Calculations on Ni substituting for Mo at the coincidence interface of tetragonal MoSi₂(110) with Ti-terminated TiN(111) (one solute atom per 0.71 nm², with TiN strained 0.9% and 0.6% to fit a 4:9 surface-cell match at 0.1° rotation) with r²SCAN (remark: this method missed its lab check; an idealized interface, with no sites tried inside the TiN; the conductor would break within itself first) yield a Rice-Wang ΔW_sep per solute, solute retained on the cleaved TiN surface (< 0 embrittling) of 1.86 eV and a ΔW_sep (solute on the TiN fracture surface) of 0.42 J m⁻².

With r2SCAN ΔSCF on r2SCAN+rVV10 geometries, we obtain for a Nb atom (bonded to 5 F, and to Cu of the surface) of intact adsorbed NbF5 on pristine Cu(111) (θ = 1.14 nm⁻²) (remark: not checked against measurements; less sure for a transition metal in a compound) a Nb 3d5/2 BE shift from Nb with 5 bonded F neighbors in NbF₅ vapor (WF of the adsorbate-free surface added) of -5.06 eV, a niobium 3d5/2 chemical shift (initial-state part, relative to niobium bonded to 5 F in NbF₅ vapour, after adding the work function of the surface without adsorbates) of -0.27 eV and a final-state (FS) term of the Nb 3d5/2 CLS (ref. Nb bound to 5 F in NbF₅ gas, adsorbate-free surface WF added) of -4.79 eV.

With DD-r2SCAN, we obtain for a defect pair of Mg replacing Al and an Al vacancy in w-aluminum nitride (net magnetization 3 μB (q = -1), 2 μB (q = -2)) (remark: the spin is unsure; the pair isn't bound at some charges; such values missed their lab check) a reorganization energy in charge state -1, from the optimized geometry of charge state -2 of 0.69 eV, a S_HR in charge state -1, from the geometry of charge state -2 of 10, an effective phonon energy at charge -1, -1/-2 configuration coordinate of 58 meV, a reorganization energy in charge state -2, from the optimized geometry of charge state -1 of 0.74 eV, a S_HR in charge state -2, from the geometry of charge state -1 of 11 and an effective phonon energy at charge -2, -1/-2 configuration coordinate of 61 meV.

With rev-vdW-DF2, we obtain for the band of the bend of OH bonded to two Hf (mixed with the symmetric Hf-O stretch of OH bonded to two Hf; the 5th highest in wavenumber of 5 such; 2 modes per cell) at the reacting site before the step O-H* + MoO2Cl2 → O-MoO2Cl* + HCl on amorphous HfO₂ with 6.7 OH/nm² (lateral cell size 1.2 nm²) (remark: not checked against measurements; one small patch, and a learned potential made the glass; less sure, as it couples to atoms that were held) an integrated IR absorption intensity per cell, polarised along the surface normal of 22 km/mol.

With HSE, we obtain for a defect pair of Mg replacing Al and N replacing O in α-alumina (charge +3, spin 1/2, about C1 symmetry, nucleus: N with 2 O at 1.34 to 1.35 Å and 1 Mg at 2.11 Å, part of the defect and with the most spin) an isotropic part of the nitrogen-14 hyperfine tensor of 40.9 MHz, a dipolar hyperfine coupling T of ¹⁴N (A∥ = A_iso + 2T) of 40.5 MHz, a quadrupolar coupling constant C_Q for nitrogen-14 of 4.80 MHz, an asymmetry parameter of the electric-field-gradient (EFG) tensor of 0.35, a net spin within the atom's Voronoi cell of 0.654 electrons and a PAW-sphere s spin population of the atom of 0.022 electrons.

With HSE06 ΔSCF on r2SCAN geometries, we obtain for an O atom (neighbours Ga at 1.81 Å (which has 4 O), In at 2.18 Å (6 O), In at 2.32 Å (5 O); 3.13 Å from the defect) at an O vacancy holding one H (charge -1; as H on metal; the missing O was bonded to 1 In and 2 Ga; nearest metals Ga at 1.7 Å, In at 1.9 Å, Ga at 2.1 Å, Ga at 3.1 Å and Ga at 3.6 Å) in amorphous In-Ga-O with In:Ga = 1:5 (remark: not checked against measurements; a learned potential made the glass; metals trap two of the electrons, and in HSE06 such forms are almost never as stable as charge +1; without the cell's charged background, about 0.2 eV higher per unit of positive charge) a ΔE_B(O 1s) with respect to the pristine-film O average of -0.96 eV.

Calculations on the band of the Si-O stretch of OH bonded to Hf and Si (one mode per cell) at the reacting site after the step Hf-O-H* + GaMe3 → Hf-O-GaMe2* + CH4 (earlier: HfCl4 binds at O-H and loses Cl as HCl, then H2O replaces the grafted group's Cl with OH, releasing HCl (three times)) on α-cristobalite SiO₂(101) with a single-silanol density of 4.9 nm⁻² (lateral cell size 1.6 nm²) with GGA-PBEsol (remark: not checked against measurements; the product may have lower forms) yield an integrated IR absorption intensity per cell, polarised along the surface normal of 28 km/mol.

With HSE, we obtain for Nb replacing Zn in wurtzite zinc oxide (lowest-energy configuration for each charge state) (remark: not checked against measurements) a trace of the relaxation volume tensor for q = +3, E_F at the VBM of 19.1 Å^3, a relaxation volume (charge state +3, electron reservoir at the CBM) of 26.9 Å^3, a formation energy shift per percent of tensile biaxial (001) strain, q = +3, at E_F = E_V of -271 meV/% and a first derivative of the defect formation energy with respect to tensile strain, [100] uniaxial stress, q = +3, Fermi level pinned at the top of the valence band of -76 meV/%.